Simulation summary

## Al0.625Ga0.375As0.125P0.875/GaP0.5As0.5, (110) orientation, at the in-plane lattice constant of Al0.375Ga0.625P
HSE06 + SOC results
CBO (GaP0.5As0.5 − Al0.625Ga0.375As0.125P0.875): 0.288 eV
VBO (Al0.625Ga0.375As0.125P0.875 − GaP0.5As0.5): -0.651 eV
theoretical band gap of Al0.625Ga0.375As0.125P0.875: 2.087 eV
theoretical band gap of GaP0.5As0.5: 1.723 eV

## Co2MnAl (110) on a BP (110) substrate
r2SCAN+rVV10 results
shortest interatomic distance across the interface: 2.07 Å
interface dipole potential step ΔV: -0.48 eV